formula & case & theory & remark & +1/0 CTL relative to the Si$_{0.5}$Ge$_{0.5}$ VBM [eV] & thermodynamic transition level (+1/0), energy below the conduction band edge of Si$_{0.5}$Ge$_{0.5}$ [eV] & (+1/0) charge transition level above the VBM of amorphous SiO$_2$ [eV] & conduction band minimum of amorphous SiO$_2$ minus the (+1/0) charge transition level [eV] \\
\hline
O vacancy near the interface of SiO$_2$ on relaxed Si$_{0.5}$Ge$_{0.5}$(001) & layer: amorphous SiO$_2$, distance from interface 1: 3.1 Å, bonded atoms: 2 Si & HSE06 hybrid DFT & one site in one model; one charge is only metastable; this method missed its lab check & -2.61 & 3.54 & 1.66 & 5.82 \\